Calculated properties

Task: estimate the r²SCAN+rVV10 result for Hf$_{3}$RhNi$_{2}$Al$_{3}$ (No. 189).
Answer: atomic volume 15.9 A^3/atom

Q: What does PBEsol give for MgHg$_{7}$S$_{4}$Se$_{4}$ (No. 156) ((11$\bar{2}$0) biaxial strain, ε = +1.2%)?
A: The atomic volume is 27.2 A^3/atom.

Task: estimate the rev-vdW-DF2 result for ZrTi$_{3}$Se$_{12}$ (No. 8) (under uniaxial strain of -1% in the [100] direction).
Answer: atomic volume 21.6 A^3/atom

Q: What does PET-OMat-S (machine-learned potential) give for Mg$_{2}$Mn$_{2}$S$_{3}$Te (No. 160)?
A: The atomic volume is 25.1 A^3/atom.

Q: What does SG4 give for HfMo8 (I4/mmm)?
A: The atomic volume is 15.8 A^3/atom.

Task: estimate the HSE06 result for ThSnTe$_{3}$ (No. 11).
Answer: atomic volume 34.0 A^3/atom

Q: What does MACE-MPA-0 (machine-learned potential) give for Rb2SrSn2S4 (C2/m)?
A: The atomic volume is 31.6 A^3/atom.

Q: What does r2SCAN give for Pb2MoWO8 (I-4)?
A: The atomic volume is 15.0 A^3/atom.

Task: estimate the PBEsol result for CuFe$_{5}$Se$_{8}$ (No. 216) (remark: doubtful).
Answer: atomic volume 16.9 A^3/atom

Q: What does r2SCAN give for TiSiC$_{2}$ (No. 186) (under uniaxial strain of +1.5% in the [11$\bar{2}$0] direction)?
A: The atomic volume is 11.8 A^3/atom.

Task: estimate the r2SCAN result for Pb5HgS6 (C2/m).
Answer: atomic volume 25.8 A^3/atom

Q: What does SevenNet-l3i5 (machine-learned potential) give for Co$_{4}$ZnSi$_{3}$ (No. 146) ((0001) biaxial strain, ε = -1.6%)?
A: The atomic volume is 11.1 A^3/atom.